{"formula": "As2Ga4InP3", "sg": "R3m", "xc": "LDA", "volume [Å³ per atom]": 21.9}
{"formula": "naquite (FeSi)", "xc": "PBEsol", "remark": "doubtful: the gap is so narrow that the bands may be crossed or inverted", "calculated band gap [eV]": 0.13, "experiment": "band gap 0.06 eV (B20, approximate value)"}
{"formula": "vacancy-ordered double perovskite Cs2SnBr6", "sg": "Fm-3m", "xc": "revPBE", "calculated smallest direct gap [eV]": 1.702}
{"formula": "Ga7PAs6", "sg": "R3m", "case": "-1.2% biaxial strain in the (0001) plane", "xc": "PBE", "hole mass (harmonic mean over directions) [m_e]": 0.071, "energy relative to the unstrained cell [meV/atom]": 3.478, "mean in-plane stress, positive in tension [GPa]": -1.880}